Computed values

CH$_3$C(C)NH$_2$ on the (111) surface of platinum by RPBE//rev-vdW-DF2 (remark: the same calculation in rev-vdW-DF2 missed its lab check) -> energy of formation from CH$_4$(g), NH$_3$(g) and H$_2$(g) 3.28 eV
the gas-phase ion-pair formation e⁻ + Si(GeH3)(NMe2)3 → Si(GeH3)(NMe2)2⁻ + NMe2⁺ (rearranged) + e⁻ by PBE0-D3(BJ)//ωB97X-D3(BJ) (remark: not checked against measurements) -> thermochemical threshold E$_{th}$(0 K) 8.40 eV
decomposition of SiCl$_2$I* to SiClI* and Cl* on the Sc/Si-terminated (010) surface of ScSi indexed with c < a < b by rev-vdW-DF2 (remark: this method missed its lab check) -> forward activation barrier from the adsorbed reactant 0.12 eV
Ga-Zn-O in the amorphous phase (Ga:Zn at. ratio 1:2), O atom (bonded to 2 Ga and 2 Zn; 3.74 Å from the defect) at an O vacancy with one H 4.0 Å away (charge -1; as H on metal; the missing O was bonded to 1 Ga and 2 Zn; the metals nearest to the vacant site are Zn at 1.4 Å, Zn at 1.7 Å, Ga at 2.1 Å, Ga at 3.1 Å and Zn at 3.2 Å) by r²SCAN (remark: such values missed their lab check; a learned potential made the glass; metals trap two of the electrons, and in HSE06 such forms are almost never as stable as charge +1) -> oxygen-17 quadrupolar coupling C_Q -3.83 MHz, quadrupolar asymmetry parameter η$_Q$ 0.78
HfSi$_2$ (Cmcm), pair made of the O interstitial and a Si vacancy defect (O$_{\mathrm{i}}$–Vac$_{\mathrm{Si}}$), vacancy on the 4c Si site whose nearest neighbor is Si at 2.58 Å by RPBE + defect scattering theory (remark: not checked against measurements) -> Δρ$_0$,avg/c in the dilute limit 51.5 μΩ cm per at.%
amorphous multicomponent oxide with In, Ga and Zn cations in a mole ratio of 5:1:6, O atom (bonded to 1 In and 3 Zn; 3.20 Å from the defect) at interstitial H (charge +1; as a hydroxyl; nearest metals Zn at 2.4 Å, In at 2.5 Å, In at 2.6 Å, In at 2.7 Å and In at 3.0 Å) by LAK on r²SCAN geometries (remark: such values missed their lab check; a learned potential made the glass; the structure isn't a minimum in HSE06; the sign means little, as η is near 1) -> oxygen-17 quadrupolar coupling C_Q 1.76 MHz
ZnTe (F-43m), B on Zn's site, charge +1 by r²SCAN -> B–Te interatomic distance (4 closest Te neighbours) 2.35 angstrom, B–Te stretching force constant for the 4 nearest Te neighbors 3.4 eV/Å²
Ge cluster model GeH(OH)$_2$-GeH$_3$ undergoing Ge-Ge oxidation by ClO⁻ in water, 3 further explicit waters, etchant at 1 mol/L, multistep oxidation by ωB97M-V/SMD//B3LYP-D4 (remark: this method missed its lab check; only the oxidant's O transfer was searched, and its Cl transfer may be much faster; ωB97M-V's barriers for Ge and SiGe are far above those from measured etch rates) -> gas-phase electronic contribution to the activation free energy at 25 °C -62.5 kJ mol⁻¹, solvation part of ΔG$_{act}$ (continuum model, T = 25 °C) 74.3 kJ mol⁻¹, vibrational zero-point term in the activation Gibbs energy at T = 25 °C 13.7 kJ mol⁻¹, thermal enthalpy component of the free energy barrier at 25 °C -4.7 kJ mol⁻¹, entropic component of the activation free energy (−TΔS, 25 °C) 66.7 kJ mol⁻¹